With PBEsol, we obtain for the band of the Si-O stretch of OH bonded to Hf and Si (one mode per cell) at the reacting site after the step O-HfBr3* + NH3 → O-HfBr2(NH2)* + HBr (earlier: HfBr4 binds at O-H and loses Br as HBr) on hydroxylated α-cristobalite SiO2(101) (single silanols, 4.9 OH/nm²) (1.6 nm² per periodic cell) (remark: such values missed their lab check in r2SCAN+rVV10; another conformer than in r2SCAN+rVV10; the product may have lower forms) a harmonic frequency of 810 cm^-1.
Calculations on a loss peak (mostly the N-H stretch of weakly hydrogen-bonded NH bonded to two Si) in the infrared difference spectrum (after less before, reacting groups only, field normal to the surface, 20 cm-1 line width) of the step N-H* + B2H6 → N-B2H5* + H2 on β-Si3N4(0001) with 6.0 NH2 and 6.0 NH per nm² (1.5 nm² cell) with r2SCAN+rVV10 (remark: such values missed their lab check in r2SCAN+rVV10; the product may have lower forms) yield a harmonic frequency of 3395 cm^-1.